Calculated properties

formula  case  theory  remark  core-level Ga 2p binding-energy shift (relative to its element's mean in the defect-free film) [eV]
amorphous indium-gallium oxide (1:2 In:Ga)  Ga atom (with a share of the trapped electrons; neighbours O at 1.78, 1.93 and 1.94 Å; nearest metal Ga at 2.39 Å; 2.5 Å from the defect) at an O vacancy holding one H (charge -1; as H on metal; the missing O was bonded to 3 Ga; nearest metals Ga at 1.9 Å, Ga at 2.2 Å, Ga at 2.5 Å, Ga at 2.5 Å and Ga at 2.9 Å)  r²SCAN ΔSCF  not checked against measurements; a learned potential made the glass; metals trap two of the electrons, and in HSE06 such forms are almost never as stable as charge +1; includes a lasting rearrangement of the glass; without the cell's charged background, about 0.2 eV higher per unit of positive charge  -0.83